With GGA-PBEsol, we obtain for a (110) film of GaP (about 12 Å thick, with Sb for the outermost P) an ionization potential of 4.16 eV.